Crystal & System & Functional & Remark & Log10 of the uptake rate on W(110) over that on Si3N4 (250 °C) \\
\hline
bare W(110) vs. amorphous Si$_{3}$N$_{4}$ (4.3 nm⁻² NH$_{2}$, 4.3 nm⁻² NH) & initial uptake of MoCl5 after the inhibitor butanoic acid (100 Pa; a layer with a one-molecule gap in each cell wherever it stays), precursor supplied at 10 Pa & transition-state theory on rev-vdW-DF2//r2SCAN+rVV10 (no better than guessing on published processes) & this method missed its lab check on sticking probabilities; first steps on ideal surfaces, not a film's selectivity; one patch of a glass that a learned potential made; the slab has a lower form; this approach missed its lab check on selectivity; uptake on Si3N4 is rough; uptake on W(110) is rough & 11.2 \\